Simulation summary

amorphous SiO2 structure of typical density obtained via bond-switching moves, one CO molecule by r²SCAN on r²SCAN+rVV10 geometries (remark: not checked against measurements; the glass is a bond-switching model) => median activation energy of permeability for 5 model cells (peak of the lowest-barrier path across the glass, gas-phase reference) 0.90 eV, overall diffusion barrier along the optimal minimum-energy path (MEP) through the glass, referenced to the lowest-energy site (5-cell median) 0.97 eV
organosilica glass (SiCOH) with Si:CH3 = 3:2 (model composition Si27C18O45H54), one Cl2 molecule, closest guest–host pair Cl···H at 2.53 Å, in one cell's bottleneck centred 1.84 Å from the nearest atom of the glass without the guest by r²SCAN on r²SCAN+rVV10 geometries (remark: not checked against measurements; the glass is a bond-switching model; for the intact gas, which may also react with the glass; a lower path may be missing) => activation energy for permeation, from the gas phase to the top of the easiest path through the glass 0.72 eV, bottleneck energy of the easiest diffusion path through the glass, relative to the most stable site 0.89 eV